Calculated properties

According to DFT-r2SCAN, Pt<sub>4</sub>Y<sub>2</sub>Sr<sub>3</sub> (space group C2/m, No. 12) has a mean nearest-neighbour (NN) distance of yttrium for a coordination number of 4 of 2.947 Å and a mean nearest-neighbour (NN) distance of strontium for a coordination number of 4 of 3.085 Å.
At the DFT-PBEsol level, YSrO<sub>4</sub> (space group C2/m, No. 12) shows a mean nearest-neighbour (NN) distance of yttrium for a coordination number of 4 of 2.206 Å.